We ran SevenNet-l3i5 (machine-learned potential) on PbGe4Se5 in Immm and found that its min. optical phonon freq. at Γ (imag. as negative) is -91.16 1/cm. When CuCo4WNb2 in Pmmm is calculated with PET-OMat-S (machine-learned potential), the min. optical phonon freq. at Γ (imag. as negative) is 95.07 1/cm. When VYS4 in I41/a is calculated with PET-OMAD-S (machine-learned potential), the min. optical phonon freq. at Γ (imag. as negative) is 60.62 1/cm. We ran r2SCAN on AlRh3Ce2 in R-3m and found that its min. optical phonon freq. at Γ (imag. as negative) is 74.56 1/cm.